DFT results

Within r2SCAN ΔSCF, Zr incorporated on the Al sublattice complexed with Y incorporated on the Al sublattice in AlN (aluminum nitride) (charge +1, atom: Y with 5 N at 2.15 to 3.04 Å, part of the defect) (remark: such values missed their lab check, which had only other elements) is found to have an Y 3d binding energy minus that of yttrium substituting for aluminum in charge state 0 of 0.57 eV, an initial-state term of ΔEB(Y 3d) (reference: Y on the Al site, defect charge 0) of 0.60 eV and a final-state contribution to the Y 3d core-level shift relative to Y on the Al site in charge state 0 of -0.03 eV.